Calculated properties

compound	system	theory	remark	result
C6H15NO3 binding to [Ga(H2O)6]³⁺ in water (giving [Ga(C6H15NO3)(H2O)5]³⁺ + H2O)	ligand, in any protonation state: triethanolamine	ωB97M-V/SMD//B3LYP-D4 with 12 explicit outer waters	this method missed its lab check; the method's mean absolute error on like measurements is 2.5 log units	lg K for complex formation at 25 °C 6.1; ΔrG° at 25 °C -34.7 kJ mol⁻¹
C2H3N3 binding to [Bi(C2H3N3)(H2O)7]³⁺ in water (giving [Bi(C2H3N3)2(H2O)6]³⁺ + H2O)	ligand, in any protonation state: 1,2,4-triazole	r2SCAN-D4/SMD//B3LYP-D4 with 12 explicit outer waters	the same calculation in ωB97M-V/SMD missed its lab check; the method's mean absolute error on like measurements is 2.9 log units	lg K for complex formation at 25 °C 1.1
[Ni(C6H5N3)(H2O)5]²⁺ + C6H5N3 ⇌ [Ni(C6H5N3)2(H2O)4]²⁺ + H2O in water	ligand, in any protonation state: benzotriazole	PBE0-D3(BJ)/SMD//B3LYP-D4 with 12 explicit outer waters	the same calculation in ωB97M-V/SMD missed its lab check; the method's mean absolute error on like measurements is 3.3 log units	lg K for complex formation at 25 °C 2.2
reaction [Ce(H2O)8]³⁺ + C4H5NO4²⁻ ⇌ [Ce(C4H5NO4)(H2O)6]⁺ + 2 H2O in aqueous solution	ligand, in any protonation state: iminodiacetate	ωB97M-V/C-PCM//B3LYP-D4 with no outer waters	the same calculation in ωB97M-V/SMD missed its lab check; a structure keeps a stray imaginary mode	lg K for complex formation at 25 °C 32.0
aqueous-phase ligand substitution [Ce(C3H3O4)(OH)(H2O)6]²⁺ + C3H2O4²⁻ → [Ce(C3H2O4)2(H2O)4] + 3 H2O	ligand, in any protonation state: malonate	PBE0-D3(BJ)/SMD//B3LYP-D4 with 12 explicit outer waters	the same calculation in ωB97M-V/SMD missed its lab check; the method's mean absolute error on like measurements is 3.3 log units	lg K for complex formation at 25 °C 12.5
aqueous-phase ligand substitution [Ge(H2O)4]²⁺ + C6H4O2²⁻ → [Ge(C6H4O2)(H2O)] + 3 H2O	ligand, in any protonation state: catecholate	PBE0-D3(BJ)/SMD//B3LYP-D4 with no outer waters	the same calculation in ωB97M-V/SMD missed its lab check; the method's mean absolute error on like measurements is 10.0 log units	lg K for complex formation at 25 °C 52.2
the aqueous equilibrium [Ga(H2O)6]³⁺ + C6H8N3O2⁻ ⇌ [Ga(C6H8N3O2)(H2O)3]²⁺ + 3 H2O	ligand, in any protonation state: L-histidinate	ωB97M-V/SMD//B3LYP-D4 with no outer waters	this method missed its lab check; the method's mean absolute error on like measurements is 9.3 log units	lg K for complex formation at 25 °C 30.1; ΔrG° at 25 °C -171.6 kJ mol⁻¹
aqueous equilibrium [In(H3SiO4)(H2O)5]²⁺ + H3SiO4⁻ ⇌ [In(H3SiO4)2(H2O)5]⁺	ligand, in any protonation state: silicate	r2SCAN-D4/SMD//B3LYP-D4 with 12 explicit outer waters	the same calculation in ωB97M-V/SMD missed its lab check; the method's mean absolute error on like measurements is 2.9 log units	lg K for complex formation at 25 °C 3.5
[Ru(C3H4N2)(H2O)5]²⁺ + C3H4N2 ⇌ [Ru(C3H4N2)2(H2O)4]²⁺ + H2O in water	ligand, in any protonation state: pyrazole	r2SCAN-D4/SMD//B3LYP-D4 with no outer waters	the same calculation in ωB97M-V/SMD missed its lab check; the method's mean absolute error on like measurements is 10.1 log units	lg K for complex formation at 25 °C 10.9
[Cr(NO3)(H2O)5]²⁺ + NO3⁻ = [Cr(NO3)2(H2O)4]⁺ + H2O (aqueous)	ligand, in any protonation state: nitrate	PBE0-D3(BJ)/SMD//B3LYP-D4 with 12 explicit outer waters	the same calculation in ωB97M-V/SMD missed its lab check; the method's mean absolute error on like measurements is 3.3 log units	lg K for complex formation at 25 °C 2.8
aqueous-phase ligand substitution [Co(H2O)6]²⁺ + C4H5NO4²⁻ → [Co(C4H5NO4)(H2O)3] + 3 H2O	ligand, in any protonation state: L-aspartate	PBE0-D3(BJ)/SMD//B3LYP-D4 with 12 explicit outer waters	the same calculation in ωB97M-V/SMD missed its lab check; the method's mean absolute error on like measurements is 3.3 log units	lg K for complex formation at 25 °C 15.7
reaction [Co(H2O)6]²⁺ + C6H12NO4⁻ ⇌ [Co(C6H12NO4)(H2O)2]⁺ + 4 H2O in aqueous solution	ligand, in any protonation state: bicinate	ωB97M-V/SMD//B3LYP-D4 with 12 explicit outer waters	this method missed its lab check; the method's mean absolute error on like measurements is 2.5 log units	lg K for complex formation at 25 °C 10.9; ΔrG° at 25 °C -62.1 kJ mol⁻¹